Computed values

[MACE-MPA-0+D3(BJ) (machine-learned potential)] tetragonal CsMg4SbBi2 (P4/mmm): energy of formation = -0.39 eV/atom